DFT-r2SCAN predicts that CoNb₂ [I4/mcm, No. 140] has a density of states within about 0.2 eV of the Fermi level of 0.853 states/eV per atom.
PBEsol+SOC predicts that Al₄CoCu₂Pt [P4mm, No. 99] has a density of states within about 0.2 eV of the Fermi level of 0.296 states/eV per atom, a largest spin moment on one atom of 0.461 μB and a largest orbital moment on one atom, in size of 0.016 μB.
BEEF-vdW predicts that Co₂NiW [P4/mmm, No. 123] (+2.4% uniaxial strain along [001]) (remark: doubtful: the average over energy may be far from the value at the Fermi level itself, and can even change the other way) has a density of states within about 0.2 eV of the Fermi level of 0.619 states/eV per atom.
DFT (LDA) predicts that Y3O2 [R-3m] (on the lattice of Y3N2) (remark: doubtful: the average over energy may be far from the value at the Fermi level itself, and can even change the other way) has a density of states within about 0.2 eV of the Fermi level of 0.856 states/eV per atom.
SCAN predicts that hR24-tungsten triboride has a density of states within about 0.2 eV of the Fermi level of 0.089 states/eV per atom.
HSE12s predicts that TaTi₅ [P6̄2m, No. 189] (+2.4% uniaxial strain along [0001], other dimensions held) has a density of states within about 0.2 eV of the Fermi level of 1.069 states/eV per atom, an energy relative to the unstrained cell of 8.604 meV/atom and a uniaxial stress, positive in tension of 6.432 GPa.
DFT (LDA) gives Ba₂F₂O₂Pt [I4/mmm, No. 139] (-1.2% biaxial strain in the (110) plane) a density of states within about 0.2 eV of the Fermi level of 0.466 states/eV per atom.
DFT-HSE06 predicts that CdHgS₄Sn₂ [P2/m, No. 10] has a density of states within about 0.2 eV of the Fermi level of 0.092 states/eV per atom.
LDA (VWN) gives AlNi₄U [F4̄3m, No. 216] a density of states within about 0.2 eV of the Fermi level of 1.482 states/eV per atom.
DFT-HSE06 gives L10 NiFe [P4/mmm] a density of states within about 0.2 eV of the Fermi level of 0.483 states/eV per atom, a spin polarisation near the Fermi level of -53.18 % and a largest spin moment on one atom of 3.209 μB. Measurements on Fe0.5Ni0.5 (alloy, Fm-3m) find an ordered moment of 2.54 μB (single crystal, for Fe, 300 K, disordered, neutron scattering).
DFT-PBEsol gives In₃Pt₄Y₂ [P3̄m1, No. 164] (remark: doubtful: it relaxed to a cell whose proportions differ from the given one's by over 8%) a density of states within about 0.2 eV of the Fermi level of 0.460 states/eV per atom.
DFT-r2SCAN gives PdGe [Cmcm] a density of states within about 0.2 eV of the Fermi level of 0.519 states/eV per atom, a shear modulus (Hill average) of 25.77 GPa, a Young's modulus (Hill average) of 72.75 GPa, a Poisson's ratio (Hill average) of 0.412, a longitudinal speed of sound in a polycrystal of 4.415 km/s and a transverse speed of sound in a polycrystal of 1.711 km/s.